DFT results

* Ag2 Hf1 K2 Te4 (010) surface [#21]: r²SCAN+rVV10 specific surface energy 0.29 J/m²
* Tl4GeS4 [Cc], (13-2) surface: DFT-r2SCAN specific surface energy 0.14 J/m²